{"formula": "InBiSb2Te6", "case": "ultrathin sheet", "xc": "rSCAN", "remark": "doubtful", "E_vac − E_CBM [eV]": 4.85}
{"formula": "Hf4CN3", "sg": "Pm-3m", "case": "neutral point defect V(Hf) (next to 2 C and 4 N), pure-element reservoirs, 32-atom supercell", "xc": "rev-vdW-DF2", "remark": "doubtful: it includes the strain energy of another functional's geometry", "defect formation energy [eV]": 4.10}